[r²SCAN] an O vacancy in a stack of monoclinic HfO2(010) between TiN(001) electrodes with 3.7 more O per nm², 9.6 Å from the electrode's outer plane at interface 1, in the monoclinic HfO2, at a site bonded to 4 Hf, 9.4×10¹³ per cm² (remark: one site in one model; includes a wider rearrangement of the stack; not checked against measurements): formation energy at the electrode's Fermi level (against O2 molecules) = 6.64 eV, scavenging energy to move this site's O into the electrode (negative if favourable) (on an inner site of the electrode's N, which is pushed towards the interface or into it) = 7.56 eV, scavenging energy to move this site's O into the electrode (negative if favourable) (in a vacancy of N that the electrode already has) = 2.29 eV, energy to move this site's O to the nearer interface (negative if favourable) = 4.32 eV